DFT results

orthorhombic V3Pd5 [Cmmm] by r²SCAN → occupation n_3d per V atom 3.7, occupied V 3d band center relative to the Fermi level -1.76 eV, occupation n_4d per Pd atom 9.3, occupied Pd 4d band center relative to the Fermi level -3.47 eV